Simulation summary

| Compound | Space group | Method | Result |
|---|---|---|---|
| Na2ZnS2 | Ibam, no. 72 | r²SCAN | Vzz at the Na nucleus -0.91 ×10²¹ V/m²; quadrupole asymmetry parameter for sodium 0.51; size of the Na NMR quadrupolar coupling CQ 2.29 MHz; highest ν_NQR(Na) 1.19 MHz; Vzz at the Zn nucleus 1.14 ×10²¹ V/m²; quadrupole asymmetry parameter for zinc 0.36 |
| PbAlIrO6 | P-31c, no. 163 | r²SCAN | Vzz at the O nucleus 8.47 ×10²¹ V/m²; quadrupole asymmetry parameter for oxygen 0.74; size of the O NMR quadrupolar coupling CQ 5.24 MHz; highest ν_NQR(O) 1.45 MHz |
| PbCm2Si2S8 | Cc, no. 9 | r²SCAN | Vzz at the Pb nucleus 18.9 ×10²¹ V/m²; quadrupole asymmetry parameter for lead 0.45 |
| ZrNF | R-3m, no. 166 | r²SCAN | Vzz at the Zr nucleus 3.29 ×10²¹ V/m²; quadrupole asymmetry parameter for zirconium 0.00; size of the Zr NMR quadrupolar coupling CQ 14.0 MHz; highest ν_NQR(Zr) 4.20 MHz; Vzz at the N nucleus -0.33 ×10²¹ V/m²; quadrupole asymmetry parameter for nitrogen 0.00 |
| KBaVS4 | P2_1/m, no. 11 | r2SCAN+rVV10 | Vzz at the K nucleus 0.56 ×10²¹ V/m²; quadrupole asymmetry parameter for potassium 0.68; size of the K NMR quadrupolar coupling CQ 0.823 MHz; highest ν_NQR(K) 0.442 MHz; Vzz at the Ba nucleus -6.34 ×10²¹ V/m²; quadrupole asymmetry parameter for barium 0.67 |
| Hf2AgC | Cmcm, no. 63 | r²SCAN | Vzz at the Ag nucleus 8.37 ×10²¹ V/m²; quadrupole asymmetry parameter for silver 0.23; Vzz at the C nucleus 0.58 ×10²¹ V/m²; quadrupole asymmetry parameter for carbon 0.33 |
| TiCrAs | Pnma, no. 62 | r²SCAN | Vzz at the Ti nucleus -1.97 ×10²¹ V/m²; quadrupole asymmetry parameter for titanium 0.04; size of the Ti NMR quadrupolar coupling CQ 11.7 MHz; highest ν_NQR(Ti) 2.52 MHz; Vzz at the Cr nucleus 2.14 ×10²¹ V/m²; quadrupole asymmetry parameter for chromium 0.31 |
| ludwigite-type Ni2CoO2(BO3) | - | r2SCAN+U | Vzz at the Co nucleus 5.68 ×10²¹ V/m²; quadrupole asymmetry parameter for cobalt 0.20; size of the Co NMR quadrupolar coupling CQ 57.7 MHz; highest ν_NQR(Co) 12.3 MHz; Vzz at the B nucleus 2.65 ×10²¹ V/m²; quadrupole asymmetry parameter for boron 0.08 |
| AuZr2O2 | I4/mmm, no. 139 | r²SCAN | Vzz at the Zr nucleus -3.11 ×10²¹ V/m²; quadrupole asymmetry parameter for zirconium 0.00; size of the Zr NMR quadrupolar coupling CQ 13.2 MHz; highest ν_NQR(Zr) 3.97 MHz; Vzz at the O nucleus 0.68 ×10²¹ V/m²; quadrupole asymmetry parameter for oxygen 0.00 |
| CsYTe3O8 | R-3, no. 148 | r²SCAN | Vzz at the Cs nucleus -8.75 ×10²¹ V/m²; quadrupole asymmetry parameter for cesium 0.00; size of the Cs NMR quadrupolar coupling CQ 0.725 MHz; highest ν_NQR(Cs) 0.155 MHz; Vzz at the Te nucleus -50.8 ×10²¹ V/m²; quadrupole asymmetry parameter for tellurium 0.66 |
| Ca2Ni2In | C2/c, no. 15 | r²SCAN | Vzz at the Ca nucleus 2.38 ×10²¹ V/m²; quadrupole asymmetry parameter for calcium 0.77; size of the Ca NMR quadrupolar coupling CQ 2.34 MHz; highest ν_NQR(Ca) 0.471 MHz; Vzz at the Ni nucleus 0.73 ×10²¹ V/m²; quadrupole asymmetry parameter for nickel 0.40 |
| Cu3AsSe4 | P-43m, no. 215 | r²SCAN | Vzz at the Cu nucleus 3.01 ×10²¹ V/m²; quadrupole asymmetry parameter for copper 0.00; size of the Cu NMR quadrupolar coupling CQ 16.0 MHz; highest ν_NQR(Cu) 8.00 MHz; Vzz at the As nucleus 0.00 ×10²¹ V/m²; Vzz at the Se nucleus 38.0 ×10²¹ V/m² |